At the DFT (r2SCAN) level, LiBePS4 (I-4, No. 82) shows a magnetic moment of 0.00 μB/atom. At the DFT (PBEsol) level, CsIn2SbAs (Pmmn, No. 59) shows a magnetic moment of 0.00 μB/atom. According to r2SCAN+U, Cu2Pa4O11 (C2221, No. 20) has a magnetic moment of 0.00 μB/atom. According to DFT (r2SCAN), TlF3 (thallic fluoride) (R-3c, No. 167) has a magnetic moment of 0.00 μB/atom. According to r2SCAN+rVV10, Bi2O2(TeO3) (C2/c, No. 15) has a magnetic moment of 0.00 μB/atom. At the r2SCANh level, Sr6PbFe4O10Br4Cl2 (P-4m2, No. 115) shows a magnetic moment of 0.00 μB/atom. According to DFT (r2SCAN), Mn5FeBi3Sb3 (R3, No. 146) has a magnetic moment of 1.83 μB/atom. According to DFT (r2SCAN), PbDyBi3Si3O13 (P3) (remark: 4f moments left out) has a magnetic moment of 0.00 μB/atom. According to DFT (r2SCAN), Be2Ge3O8 (Pmn21) has a magnetic moment of 0.00 μB/atom. According to DFT (r2SCAN), BaAgScTe3 (Pnma, No. 62) has a magnetic moment of 0.00 μB/atom. According to r2SCAN+U, FeO2 (iron dioxide) (C2/m, No. 12) has a magnetic moment of 0.00 μB/atom. According to DFT (r2SCAN), SrCN2 (Pnnm) has a magnetic moment of 0.00 μB/atom. According to r2SCAN+rVV10, Ba2ErPaO6 (C2/m, No. 12) (remark: 4f moments left out) has a magnetic moment of 0.00 μB/atom. At the DFT (r2SCAN) level, Nb2MnCo2NiSb3 (Imm2, No. 44) (remark: the magnetic order is undecided) shows a magnetic moment of 0.00 μB/atom. According to rev-vdW-DF2, Ba2O (P4/nmm, No. 129) has a magnetic moment of 0.00 μB/atom. According to DFT (r2SCAN), VCo3 (Pm-3m, No. 221) has a magnetic moment of 0.46 μB/atom.